formula	symmetry	case	theory	result
tetragonal TaO(PO₄)	P4/n, #85	(001) surface	r²SCAN+rVV10	surface energy per unit area 0.82 J/m2
hexagonal NaAs₄O₆Cl	P6/mmm, #191	(0001) surface	band alignment in G0W0 (on r²SCAN's bands)	G₀W₀ ionisation potential (IP) 7.53 eV; G0W0 electron affinity of the most stable surface 1.96 eV